First-principles data

The (120) face of bridgmanite (MgSiO<sub>3</sub>) (space group No. 62) was studied in r²SCAN, where its valence band maximum below the vacuum level equals 7.36 eV.

the (01-12) rhombohedral MgTiF<sub>6</sub> surface (space group No. 148) was studied in r²SCAN+U+rVV10, where its valence band maximum below the vacuum level equals 10.40 eV.

Within r²SCAN, the (010) surface of Gd(CN2)F (space group Cmcm) is found to have a valence band maximum below the vacuum level of 6.49 eV.

Within r²SCAN, the (11-20) rhombohedral CdGa<sub>4</sub>As<sub>4</sub>Se surface (space group No. 160) is found to have a valence band maximum below the vacuum level of 5.30 eV.

the (11-20) trigonal CaZnTeS surface (space group No. 156) was studied in r²SCAN, where its valence band maximum below the vacuum level equals 5.10 eV.

Within r²SCAN+rVV10, the (100) orthorhombic Ti<sub>3</sub>SnO<sub>8</sub> surface (space group No. 65) is found to have a valence band maximum below the vacuum level of 7.69 eV.

Within r²SCAN, the (001) surface of CaBe2N2 (space group I4/mcm) is found to have a valence band maximum below the vacuum level of 2.01 eV.

the (010) triclinic AgSnF<sub>6</sub> surface (space group No. 2) was studied in r²SCAN, where its valence band maximum below the vacuum level equals 9.39 eV.

the (102) tetragonal Cd<sub>3</sub>ZnS<sub>4</sub> surface (space group No. 121) was studied in r²SCAN, where its valence band maximum below the vacuum level equals 6.27 eV.

the (010) orthorhombic Bi<sub>2</sub>Ga<sub>2</sub>Al<sub>2</sub>O<sub>9</sub> surface (space group No. 55) was studied in r²SCAN, where its valence band maximum below the vacuum level equals 5.80 eV.

Within r²SCAN+D4, the (001) triclinic ScGeTe<sub>4</sub> surface (space group No. 2) is found to have a valence band maximum below the vacuum level of 5.18 eV.

the (110) LiInSi<sub>2</sub>O<sub>6</sub> clinopyroxene surface was studied in r²SCAN, where its valence band maximum below the vacuum level equals 7.40 eV.

The (100) surface of SrCoRuO5 (space group C2/c) was studied in r²SCAN, where its valence band maximum below the vacuum level equals 5.20 eV.

The (010) surface of FeSbS (space group P21/c) (no spin) was studied in r²SCAN, where its valence band maximum below the vacuum level equals 4.80 eV.

Within r²SCAN+rVV10, the (10-1) triclinic CsSb<sub>2</sub>S<sub>4</sub> surface (space group No. 2) is found to have a valence band maximum below the vacuum level of 4.26 eV.

Within r²SCAN+rVV10, the (11-20) rhombohedral Zn<sub>2</sub>TeS surface (space group No. 160) is found to have a valence band maximum below the vacuum level of 5.38 eV.

Within r²SCAN+rVV10, the (100) surface of TlBiP2Se6 (space group P21/c) is found to have a valence band maximum below the vacuum level of 5.36 eV.

Within r²SCAN, the (311) orthorhombic PbTi<sub>2</sub>O<sub>6</sub> surface (space group No. 60) is found to have a valence band maximum below the vacuum level of 7.33 eV.

The (01-12) surface of PrSmS3 (space group R-3) was studied in r²SCAN+rVV10 (remark: 4f levels left out), where its valence band maximum below the vacuum level equals 5.52 eV.

The (001) surface of Hg3ZnTe4 (space group I-42m) was studied in r²SCAN+rVV10, where its valence band maximum below the vacuum level equals 5.29 eV.

Within r²SCAN, the (100) spinel CdAl<sub>2</sub>O<sub>4</sub> surface (space group No. 227) is found to have a valence band maximum below the vacuum level of 5.69 eV.

Within r²SCAN, the (001) tetragonal ThNBr surface (space group No. 129) is found to have a valence band maximum below the vacuum level of 6.17 eV.

Within r²SCAN, the (010) orthorhombic CdAlAsSe surface (space group No. 29) is found to have a valence band maximum below the vacuum level of 5.51 eV.

Within r²SCAN, the (100) orthorhombic K<sub>2</sub>AgP surface (space group No. 63) is found to have a valence band maximum below the vacuum level of 1.90 eV.

The (010) face of parsonsite (Pb<sub>2</sub>UO<sub>2</sub>(PO<sub>4</sub>)<sub>2</sub>) was studied in r²SCAN, where its valence band maximum below the vacuum level equals 6.77 eV.

The (010) surface of P2Te3 (space group P21/c) was studied in r²SCAN+rVV10, where its valence band maximum below the vacuum level equals 4.90 eV.

the (100) monoclinic GaCrO<sub>3</sub> surface (space group No. 12) was studied in r²SCAN, where its valence band maximum below the vacuum level equals 5.37 eV.

the (011) α-Mg<sub>2</sub>C<sub>3</sub> surface was studied in r²SCAN, where its valence band maximum below the vacuum level equals 3.66 eV.

Within r²SCAN+rVV10, the (111) surface of YSc3O6 (space group Ia-3) is found to have a valence band maximum below the vacuum level of 6.11 eV.

The (001) surface of Hg3BeTe4 (space group I-42m) was studied in r²SCAN+rVV10, where its valence band maximum below the vacuum level equals 5.08 eV.

the (110) tetragonal Cr<sub>2</sub>TeO<sub>6</sub> surface (space group No. 136) was studied in r²SCAN, where its valence band maximum below the vacuum level equals 6.65 eV.

the (010) monoclinic In<sub>2</sub>V<sub>2</sub>O<sub>7</sub> surface (space group No. 12) was studied in r²SCAN, where its valence band maximum below the vacuum level equals 5.13 eV.